According to r2SCAN with a full core hole, an O atom (neighbours In at 2.11 Å (which has 6 O), In at 2.12 Å (4 O), Zn at 2.13 Å (4 O), In at 2.28 Å (3 O); 3.35 Å from the defect) at an O vacancy (charge 0; the missing O was bonded to 3 In; nearest metals In at 1.3 Å, In at 1.9 Å, In at 2.5 Å, In at 3.6 Å and In at 3.6 Å) in amorphous In-Ga-Zn oxide (In:Ga:Zn = 10:1:1) (1 eV broadening, energy scale calibrated to ZnO's measured peak) (remark: not checked against measurements; a learned potential made the glass; includes a lasting rearrangement of the glass) has a maximum cross-section σ_max of the 1st of 2 O K-edge absorption peaks of 1.08 Mb and a cross section at the 2nd of 2 maxima in the O K-edge NEXAFS of 0.71 Mb.

At the LAK with a full core hole on r2SCAN geometries level, an O atom (of a hydroxyl; neighbours Ga at 1.97 Å (which has 4 O), In at 2.24 Å (5 O), Zn at 2.31 Å (5 O); H at 0.966 Å; 0.97 Å from the defect) at interstitial H (charge +1; as a hydroxyl; nearest metals Ga at 2.4 Å, In at 2.6 Å, Zn at 2.8 Å, Ga at 3.2 Å and Zn at 3.3 Å) in reduced-density amorphous InGaZnO4 (ρ = 4.75 g cm⁻³) (spectral broadening 1 eV, measured ZnO peak used as the energy calibration standard) (remark: not checked against measurements; a learned potential made the glass) shows a maximum cross-section σ_max of the 1st of 4 O K-edge absorption peaks of 1.18 Mb, a cross section at the 2nd of 4 maxima in the O K-edge NEXAFS of 0.90 Mb, an O K-edge absorption cross section at the 3rd of 4 peaks of 0.95 Mb and an oxygen K-edge X-ray absorption cross section at peak 4 of 4 of 0.39 Mb.

According to r2SCAN with half a core hole, an O atom (of a hydroxyl; neighbours In at 2.23 Å (which has 6 O), In at 2.25 Å (6 O), In at 2.36 Å (6 O); H at 0.989 Å; 0.99 Å from the defect) at interstitial H (charge +1; as a hydroxyl; nearest metals In at 2.6 Å, In at 2.7 Å, In at 2.8 Å, In at 2.9 Å and In at 3.0 Å) in amorphous In-Ga oxide (In:Ga = 3:1) (1 eV broadening, energy scale calibrated to ZnO's measured peak) (remark: not checked against measurements; a learned potential made the glass; includes a lasting rearrangement of the glass) has a maximum cross-section σ_max of the 1st of 2 O K-edge absorption peaks of 0.69 Mb and a cross section at the 2nd of 2 maxima in the O K-edge NEXAFS of 1.40 Mb.

According to r2SCAN with a full core hole, an O atom (of a hydroxyl; neighbours Zn at 1.99 Å (which has 4 O), In at 2.16 Å (6 O), In at 2.51 Å (6 O); H at 0.971 Å; 0.97 Å from the defect) at interstitial H (charge +1; as a hydroxyl; nearest metals Zn at 2.3 Å, In at 2.5 Å, Zn at 2.6 Å, In at 2.6 Å and In at 2.8 Å) in a-In–Ga–Zn–O with cation ratio In:Ga:Zn = 2:2:1 (spectral broadening 1 eV, measured ZnO peak used as the energy calibration standard) (remark: not checked against measurements; a learned potential made the glass) has a maximum cross-section σ_max of the 1st of 2 O K-edge absorption peaks of 1.50 Mb and a cross section at the 2nd of 2 maxima in the O K-edge NEXAFS of 0.86 Mb.

According to r2SCAN with half a core hole, an O atom (neighbours Zn at 1.94 Å (which has 4 O), Zn at 1.95 Å (4 O), Zn at 2.01 Å (4 O), Zn at 2.02 Å (3 O); 2.6 Å from the defect) at an O vacancy (charge 0; the missing O was bonded to 1 In and 3 Zn; nearest metals Zn at 1.5 Å, Zn at 1.7 Å, In at 1.9 Å, Zn at 2.5 Å and Zn at 3.6 Å) in a-In–Ga–Zn–O with cation ratio In:Ga:Zn = 1:1:4 (spectral broadening 1 eV, measured ZnO peak used as the energy calibration standard) (remark: not checked against measurements; a learned potential made the glass) has a height of the only peak in the O K-edge absorption cross-section of 1.31 Mb.

According to LAK with a full core hole on r2SCAN geometries, an O atom (neighbours Ga at 1.94 Å (which has 5 O), Zn at 1.96 Å (4 O), In at 2.21 Å (6 O), In at 2.25 Å (5 O); 2.45 Å from the defect) at an O vacancy (charge 0; the missing O was bonded to 3 In and 1 Zn; nearest metals In at 1.9 Å, In at 2.2 Å, Zn at 2.3 Å, In at 2.3 Å and Zn at 3.2 Å) in a-In–Ga–Zn–O with cation ratio In:Ga:Zn = 4:2:3 (spectral broadening 1 eV, measured ZnO peak used as the energy calibration standard) (remark: not checked against measurements; a learned potential made the glass; it may ionize in a larger cell) has a maximum cross-section σ_max of the 1st of 4 O K-edge absorption peaks of 1.17 Mb, a cross section at the 2nd of 4 maxima in the O K-edge NEXAFS of 0.63 Mb, an O K-edge absorption cross section at the 3rd of 4 peaks of 0.50 Mb and an oxygen K-edge X-ray absorption cross section at peak 4 of 4 of 0.48 Mb.

According to r2SCAN with half a core hole, an O atom (neighbours Ga at 1.91 Å (which has 4 O), Zn at 1.97 Å (5 O), Zn at 2.05 Å (4 O), Zn at 2.10 Å (4 O)) in a-In–Ga–Zn–O with cation ratio In:Ga:Zn = 1:2:1 (quenched, defect-free, sample ID 2, 1 eV broadening applied, energy calibrant: measured ZnO peak) (remark: not checked against measurements; a learned potential made the glass) has a maximum cross-section σ_max of the 1st of 3 O K-edge absorption peaks of 1.14 Mb, a cross section at the 2nd of 3 maxima in the O K-edge NEXAFS of 1.34 Mb and an O K-edge absorption cross section at the 3rd of 3 peaks of 0.53 Mb.

At the LAK with a full core hole on r2SCAN geometries level, an O atom (neighbours In at 2.07 Å (which has 5 O), In at 2.11 Å (5 O), In at 2.18 Å (6 O)) in a-In–Ga–Zn–O with cation ratio In:Ga:Zn = 2:1:1 (quenched, defect-free, sample ID 1, 1 eV broadening applied, energy calibrant: measured ZnO peak) (remark: not checked against measurements; a learned potential made the glass) shows a maximum cross-section σ_max of the 1st of 3 O K-edge absorption peaks of 0.86 Mb, a cross section at the 2nd of 3 maxima in the O K-edge NEXAFS of 0.69 Mb and an O K-edge absorption cross section at the 3rd of 3 peaks of 0.70 Mb.

At the r2SCAN with half a core hole level, an O atom (neighbours Ga at 1.82 Å (which has 4 O), Ga at 1.84 Å (4 O), Zn at 2.12 Å (4 O); 2.24 Å from the defect) at an O vacancy (charge +2; the missing O was bonded to 1 Ga and 3 Zn; nearest metals Zn at 1.9 Å, Zn at 2.4 Å, Ga at 2.8 Å, Zn at 3.0 Å and Zn at 3.1 Å) in amorphous In-Ga-Zn oxide (In:Ga:Zn = 1:3:6) (1 eV broadening, energy scale calibrated to ZnO's measured peak) (remark: not checked against measurements; a learned potential made the glass) shows a maximum cross-section σ_max of the 1st of 2 O K-edge absorption peaks of 0.97 Mb and a cross section at the 2nd of 2 maxima in the O K-edge NEXAFS of 1.17 Mb.

According to r2SCAN with half a core hole, an O atom (neighbours Zn at 1.89 Å (which has 4 O), Zn at 1.92 Å (4 O), Zn at 2.03 Å (4 O), Ga at 2.07 Å (5 O)) in amorphous In-Ga-Zn oxide (In:Ga:Zn = 1:3:2) (defect-free, quenched sample 4, 1 eV broadening, energy scale calibrated to ZnO's measured peak) (remark: not checked against measurements; a learned potential made the glass) has a maximum cross-section σ_max of the 1st of 2 O K-edge absorption peaks of 1.04 Mb and a cross section at the 2nd of 2 maxima in the O K-edge NEXAFS of 1.01 Mb.

At the r2SCAN with half a core hole level, an O atom (neighbours Ga at 1.97 Å (which has 6 O), In at 2.10 Å (6 O), In at 2.11 Å (6 O), In at 2.40 Å (5 O)) in amorphous In-Ga-Zn oxide (In:Ga:Zn = 5:1:3) (defect-free, quenched sample 4, 1 eV broadening, energy scale calibrated to ZnO's measured peak) (remark: not checked against measurements; a learned potential made the glass) shows a maximum cross-section σ_max of the 1st of 2 O K-edge absorption peaks of 1.08 Mb and a cross section at the 2nd of 2 maxima in the O K-edge NEXAFS of 0.98 Mb.

At the r2SCAN with half a core hole level, an O atom (of a hydroxyl; neighbours In at 2.12 Å (which has 6 O), In at 2.12 Å (5 O), In at 2.38 Å (6 O); H at 0.978 Å; 0.98 Å from the defect) at interstitial H (charge +1; as a hydroxyl; nearest metals In at 2.3 Å, In at 2.6 Å, Zn at 2.6 Å, In at 2.6 Å and In at 2.8 Å) in a-In–Ga–Zn–O with cation ratio In:Ga:Zn = 4:1:1 (spectral broadening 1 eV, measured ZnO peak used as the energy calibration standard) (remark: not checked against measurements; a learned potential made the glass) shows a maximum cross-section σ_max of the 1st of 2 O K-edge absorption peaks of 1.05 Mb and a cross section at the 2nd of 2 maxima in the O K-edge NEXAFS of 1.26 Mb.

At the LAK with a full core hole on r2SCAN geometries level, an O atom (neighbours Ga at 1.91 Å (which has 3 O), Zn at 1.96 Å (4 O), Zn at 2.02 Å (4 O), Zn at 2.05 Å (4 O); 2.48 Å from the defect) at an O vacancy (charge 0; the missing O was bonded to 1 In, 1 Ga and 2 Zn; nearest metals Ga at 1.5 Å, In at 2.0 Å, Zn at 2.1 Å, Zn at 2.8 Å and Zn at 2.9 Å) in a-In–Ga–Zn–O with cation ratio In:Ga:Zn = 5:1:6 (spectral broadening 1 eV, measured ZnO peak used as the energy calibration standard) (remark: not checked against measurements; a learned potential made the glass) shows a maximum cross-section σ_max of the 1st of 2 O K-edge absorption peaks of 1.09 Mb and a cross section at the 2nd of 2 maxima in the O K-edge NEXAFS of 0.38 Mb.

At the r2SCAN with half a core hole level, an O atom (neighbours Ga at 1.81 Å (which has 4 O), Zn at 2.04 Å (4 O), In at 2.13 Å (5 O)) in a-In–Ga–Zn–O with cation ratio In:Ga:Zn = 1:1:2 (quenched, defect-free, sample ID 2, 1 eV broadening applied, energy calibrant: measured ZnO peak) (remark: not checked against measurements; a learned potential made the glass) shows a maximum cross-section σ_max of the 1st of 2 O K-edge absorption peaks of 1.21 Mb and a cross section at the 2nd of 2 maxima in the O K-edge NEXAFS of 0.47 Mb.

At the r2SCAN with half a core hole level, an O atom (neighbours Ga at 1.80 Å (which has 5 O), Zn at 1.94 Å (4 O), In at 2.08 Å (6 O)) in amorphous In-Ga-Zn oxide (In:Ga:Zn = 2:1:2) (defect-free, quenched sample 2, 1 eV broadening, energy scale calibrated to ZnO's measured peak) (remark: not checked against measurements; a learned potential made the glass) shows a maximum cross-section σ_max of the 1st of 3 O K-edge absorption peaks of 1.09 Mb, a cross section at the 2nd of 3 maxima in the O K-edge NEXAFS of 1.06 Mb and an O K-edge absorption cross section at the 3rd of 3 peaks of 0.75 Mb.

According to r2SCAN with a full core hole, an O atom (neighbours Zn at 1.92 Å (which has 4 O), Zn at 1.92 Å (4 O), In at 2.24 Å (5 O), In at 2.44 Å (6 O)) in amorphous In-Zn oxide (In:Zn = 1:1) (defect-free, quenched sample 2, 1 eV broadening, energy scale calibrated to ZnO's measured peak) (remark: not checked against measurements; a learned potential made the glass) has a maximum cross-section σ_max of the 1st of 3 O K-edge absorption peaks of 0.95 Mb, a cross section at the 2nd of 3 maxima in the O K-edge NEXAFS of 1.01 Mb and an O K-edge absorption cross section at the 3rd of 3 peaks of 0.45 Mb.